Calculated properties

the dissociation step *CH3C(C)CHCCH2 → *CH3C(C)CH + *CH2C on the (0001) facet of Ru was studied in rev-vdW-DF2, where its length of the breaking C-C bond at the TS equals 1.89 angstrom, its abs(ν_imag) at the TS, rigid slab equals 406 cm^-1, its q_Bader(ads) at the TS equals -1.00 e and its ZPE(TS) − ZPE(reactant state) equals -0.06 eV.
Within r²SCAN-D4//PBE0-D3(BJ), the gas-phase reaction SnH3(NiPr2) → SnH3(NHiPr) + propene (remark: not checked against measurements) is found to have a ΔH‡ (298 K), one step of 239.2 kJ mol⁻¹.